DFT results

AgIrO$_{4}$ in P$\bar{1}$; r2SCAN; resistivity–mean free path product along the worst axis: 131 ×10⁻¹⁶ Ω m²
W$_{2}$MoSe$_{2}$S$_{4}$ in P$\bar{6}$m2; r²SCAN+rVV10; n-type DOS effective mass: 1.9 mₑ; effective density of states for electrons at room temperature: 6.7e+19 per cm³; ΔE to next CB: 0.00 eV; effective hole mass: 0.84 mₑ; hole eff. mass (in-plane): 0.84 mₑ; density-of-states mass m$_{d}$* for holes: 0.80 mₑ
TiO in P$\bar{6}$m2; r²SCAN+U; solar absorptivity of the opaque material: 50 %; visible transmittance T$_{vis}$ at a film thickness of 10 nm: 15 %; spectral extent of optical hyperbolicity: 1.07 eV; mean ε2 over 800–2500 nm (interband only, no Drude term): 10
VIrP in Pnma; r2SCAN; elastic constant C$_{11}$: 323 GPa; elastic constant C$_{12}$: 149 GPa; elastic constant C$_{13}$: 153 GPa; elastic constant C$_{22}$: 362 GPa; elastic constant C$_{23}$: 143 GPa; elastic constant C$_{33}$: 444 GPa
Sn$_{2}$SiS$_{4}$ in P2$_{1}$/m; r²SCAN+rVV10; principal component of the electric field gradient at the silicon site: -0.66 ×10²¹ V/m²; EFG asymmetry (Si): 0.47
Zr2Fe3Ge in P63/mmc; r2SCAN; ⟨q$_{Bader}$⟩(Zr): 1.34 e; ⟨q$_{Bader}$⟩(Fe): -0.54 e; ⟨q$_{Bader}$⟩(Ge): -1.07 e
HfPtCuGa in F$\bar{4}$3m; r2SCAN; color coordinate L*: 76; a*: 7; CIE b*: 7; C* value in CIELAB color space: 10
C$_{24}$H$_{20}$BNa in I$\bar{4}$2m; r²SCAN+rVV10 shifted to the HSE06 gap; photon energy hν at the 1 per micron onset of direct absorption: 4.85 eV; computed absorption threshold measured from the band-gap energy: 0.14 eV; photon energy hν at the 10 per micron onset of direct absorption: 4.90 eV; 589 nm absorption coefficient due to k-conserving transitions: 0.00 per μm; η$_{max}$ of an ideal 0.5 μm thick solar cell (direct transitions only): 0.0 %
La6YIn in P4/mmm; r2SCAN; magnetic moment per atom: 0.00 μB per atom
Ca$_{4}$FeSn$_{8}$ in Pmm2; r2SCAN; formation energy per atom: -0.37 eV/atom
C$_{16}$H$_{16}$Cl$_{2}$N$_{4}$ in P$\bar{1}$; r²SCAN+rVV10; shortest H–N bond length: 1.02 Å; shortest C–H bond length: 1.08 Å; shortest C–N bond length: 1.32 Å; distance between nearest carbon atoms: 1.36 Å; shortest C–Cl bond length: 1.73 Å
C14H11ErN2O11 in P-1; r²SCAN+rVV10; electron effective mass: 5.50 mₑ
ScCuZn in Amm2; r2SCAN; ⟨q$_{Bader}$⟩(Sc): 1.48 e; ⟨q$_{Bader}$⟩(Cu): -0.86 e; ⟨q$_{Bader}$⟩(Zn): -0.62 e
NaCoVSe$_{3}$ in P2$_{1}$/m; r2SCAN; Bader volume averaged over Na sites: 9.9 Å³; Bader volume averaged over Co sites: 12.3 Å³; Bader volume averaged over V sites: 10.3 Å³; Bader volume averaged over Se sites: 30.0 Å³
CsSb$_{2}$ in C2/m; r²SCAN+rVV10; electron m* (∥ a): 0.12 mₑ; conduction-band effective mass along b: 0.18 mₑ; electron effective mass perpendicular to the ab plane: 7.7 mₑ
TlMnIO$_{6}$ in P312; r2SCAN; energy offset ΔE to the next same-spin valence band: 0.27 eV
Sc$_{4}$Ni$_{2}$Ga$_{5}$ in P2/m; r2SCAN; unscreened Drude plasma frequency ħω_p: 4.08 eV; lowest of the three principal unscreened plasma energies: 2.89 eV; lowest-energy plasmon: 14.19 eV; localized surface plasmon resonance quality factor −ε$_{1}$/ε$_{2}$ at 633 nm: 0.26; solar absorptivity of the opaque material: 38 %; visible transmittance T$_{vis}$ at a film thickness of 10 nm: 29 %
YVF$_{5}$ in C2/c; r²SCAN+U; computed energy band gap: 2.82 eV
RaCuFeCmO$_{5}$ in P4mm; r²SCAN+U; ΔE$_{hull}$: 0.0 meV/atom; crystallographic density D$_{x}$: 9.10 g/cc; net magnetic moment: 0.00 μB per formula unit; energy of formation including the spin-orbit interaction: -2.330 eV/atom
Cu$_{2}$NiSnS$_{4}$ in C2; r2SCAN; DOS at E$_{F}$: 0.11 per eV per atom
Zr$_{2}$Ir$_{3}$Al in P6$_{3}$/mmc; r2SCAN; color coordinate L*: 79; a*: -1; CIE b*: 2; C* value in CIELAB color space: 2
ZrBe13 in Fm-3c; r2SCAN; distance between nearest beryllium atoms: 2.12 Å; shortest Zr–Be bond length: 2.93 Å
RbAg$_{5}$Cl$_{8}$ in P$\bar{1}$; r²SCAN+rVV10; formation energy per atom: -0.87 eV/atom
SrLa(AsO4)2 in I-4; HSE06; computed E$_{g}$ (one spin channel): 6.58 eV
Ca2Pt3ZnSi4 in P-4m2; r2SCAN; plasma energy: 5.21 eV; Fermi-surface rms average of v$_{F}$: 7.03 ×10⁵ m/s; bulk resistivity × electron mean free path: 13.4 ×10⁻¹⁶ Ω m²; smallest principal plasma frequency: 3.80 eV; max. plasma freq.: 5.78 eV; electrical resistivity times electron mean free path (ρ·λ) for transport along the best axis: 11.0 ×10⁻¹⁶ Ω m²
LiNd$_{4}$AuO$_{8}$ in Cmmm; r²SCAN shifted to the HSE06 gap; refractive index for 589 nm light polarised parallel to the a-axis: 2.18; refractive index at 589 nm for light polarized along b: 2.00; refractive index n$_{c}$ at 589 nm: 2.18
Cs$_{2}$ReBr$_{6}$ in Fm$\bar{3}$m; r²SCAN+rVV10 shifted to the HSE06 gap; long-wavelength index of refraction: 1.97; ε$_{inf}$: 3.87; refractive index at 589 nm: 2.05; Abbe number (ν$_{d}$): 13; photon energy hν at the 1 per micron onset of direct absorption: 3.07 eV; computed absorption threshold measured from the band-gap energy: 0.35 eV
MnSiN$_{2}$ in Pna2$_{1}$; HSE06; computed E$_{g}$^dir: 4.36 eV
Tl$_{4}$Ce$_{3}$S$_{8}$ in R$\bar{3}$m; HSE06; computed E$_{g}$^dir: 0.97 eV; computed E$_{g}$ (with SOC): 0.77 eV; computed lowest direct bandgap including spin-orbit interaction: 0.87 eV
La$_{2}$MgAg$_{4}$Ga$_{3}$ in P$\bar{4}$m2; r2SCAN; bulk modulus B: 74 GPa
IrIn$_{2}$Sn in Cmcm; r2SCAN (remark: metallic, and in good metals electrons carry most of the heat); K/G: 2.84; longitudinal sound velocity: 3.73 km/s; transverse sound velocity: 1.83 km/s; average speed of sound: 2.05 km/s; Debye temperature: 221 K; lower limit of lattice thermal conductivity: 0.54 W/m-K
Sr$_{2}$AlTaO$_{6}$ in P4/mmm; r2SCAN; E(VB) − E(VB−1): 0.48 eV